{"formula": "CuGaO2", "sg": "Pna21, No. 33", "case": "-1.5% biaxial strain in the (100) plane, other dimensions held", "xc": "PET-OMat-S (machine-learned potential)", "softest optical mode frequency at q = 0 (negative if unstable) [cm-1]": 53.57}
{"formula": "perovskite RbMnF3", "sg": "Pm-3m", "case": "-4.5% biaxial strain in the (001) plane, other dimensions held", "xc": "PBEsol", "highest spin magnetic moment among all atomic sites [Bohr magnetons]": 4.330, "mean in-plane stress σ_∥ (positive = tensile) [GPa]": -10.09}
{"formula": "OZn", "sg": "P4/nmm, No. 129", "xc": "PBE+D3(BJ)", "softest optical mode frequency at q = 0 (negative if unstable) [cm-1]": -199.4}
{"formula": "AsGaInP", "sg": "R3m, No. 160", "xc": "PBE", "enthalpy of formation [eV atom⁻¹]": -0.30}
{"formula": "MnSe", "sg": "R-3m, No. 166", "case": "-2% biaxial strain in the (0001) plane", "xc": "WC", "remark": "doubtful: it includes the strain energy of another functional's geometry", "E_strain [meV atom⁻¹]": -3.558}
{"formula": "AsCsF6", "sg": "R-3, No. 148", "xc": "MACE-MPA-0 (machine-learned potential)", "cell volume per atom [Å^3/atom]": 19.1}
{"formula": "BrMoTe", "sg": "F-43m, No. 216", "xc": "SevenNet-l3i5 (machine-learned potential)", "enthalpy of formation [eV atom⁻¹]": -0.41}
{"formula": "C3HfNbTa", "sg": "P3m1, No. 156", "xc": "r2SCAN", "ρ_calc [g/cm^3]": 11.68, "avg. NN distance r_NN [Å]": 2.249, "a-axis lattice constant [Å]": 3.202, "lattice parameter c [Å]": 7.819, "average distance from the Hf site to its 6 nearest neighbors [Å]": 2.289}
{"formula": "TiMoN2", "sg": "P63/mmc", "xc": "PBEsol", "c33 [GPa]": 797.7, "c44 [GPa]": 239.6}
{"formula": "C2MoTa", "sg": "R-3m, No. 166", "case": "+3.6% biaxial strain in the (10-10) plane, other dimensions held", "xc": "r2SCAN", "density of states at the Fermi level [states/eV per atom]": 0.461, "⟨v_F⟩ [10⁵ m/s]": 5.948}
{"formula": "CaCdPb", "sg": "P-62m, No. 189", "xc": "PET-OMat-S (machine-learned potential)", "cell volume per atom [Å^3/atom]": 28.9}
{"formula": "InAlN2", "sg": "P3m1", "case": "-1% biaxial strain in the (10-10) plane", "xc": "LDA", "E_strain [meV atom⁻¹]": 2.532, "mean in-plane stress σ_∥ (positive = tensile) [GPa]": -3.238}
{"formula": "AlGa6InP8", "sg": "Pm, No. 6", "case": "-1.6% uniaxial strain along [010]", "xc": "GFN1-xTB (tight binding)", "E_strain [meV atom⁻¹]": 1.826, "uniaxial stress σ (positive in tension) [GPa]": -1.655}
{"formula": "BaO2STi", "sg": "P4/mmm, No. 123", "xc": "PBE", "reciprocal of the direction-averaged inverse hole effective mass [m0]": 0.584}
{"formula": "C2TaW3", "sg": "P63/mmc, No. 194", "case": "-2.25% biaxial strain in the (10-10) plane, other dimensions held", "xc": "PET-OMat-S (machine-learned potential)", "E_strain [meV atom⁻¹]": 26.18, "mean in-plane stress σ_∥ (positive = tensile) [GPa]": -15.38}
{"formula": "Au2CoPd3Sn2", "sg": "Pmm2, No. 25", "xc": "rVV10", "remark": "not the ground state", "computed bandgap [eV]": 0.00}
{"formula": "YFe6Ga6", "sg": "Immm", "case": "on the lattice of HfFe6Ga6", "xc": "LDA", "avg. NN distance r_NN [Å]": 2.466, "average distance from the Y site to its 20 nearest neighbors [Å]": 3.025}
{"formula": "Ca2O3Zn", "sg": "Immm, No. 71", "case": "+3.6% biaxial strain in the (001) plane", "xc": "PBE", "largest O–ligand distance in the first coordination shell [Å]": 2.468, "relative change in the (001) interplanar spacing [%]": -1.935}
{"formula": "CdHg2Te3", "sg": "C2", "xc": "PBE+D4", "remark": "doubtful", "electron effective mass m* [m0]": 0.35}
{"formula": "Ga2NP", "sg": "P3m1, No. 156", "case": "+2% biaxial strain in the (0001) plane", "xc": "PBE", "a-axis lattice constant [Å]": 3.625, "lattice parameter c [Å]": 5.855, "ρ_calc [g/cm^3]": 4.597, "avg. NN distance r_NN [Å]": 2.105, "shortest bond length from Ga to its first coordination sphere [Å]": 1.980, "largest Ga–ligand distance in the first coordination shell [Å]": 2.384}
{"formula": "SSeSnZn", "sg": "P-6m2, No. 187", "xc": "HSE06@PBE", "computed lowest direct bandgap [eV]": 2.268}
{"formula": "Ag2TaNbO6", "sg": "R-3", "xc": "LDA", "electron effective mass m* [m0]": 0.44}
{"formula": "CuO4Sn2Zn", "sg": "P4mm, No. 99", "case": "at 0.5 GPa", "xc": "PBE+D3", "density of states within about 0.2 eV of the Fermi energy [states/eV per atom]": 0.224}
{"formula": "C2GeSi3", "sg": "Cm, No. 8", "case": "+0.75% biaxial strain in the (001) plane", "xc": "PET-MAD-S 1.6 (machine-learned potential)", "E_strain [meV atom⁻¹]": 1.334, "mean in-plane stress σ_∥ (positive = tensile) [GPa]": 2.065}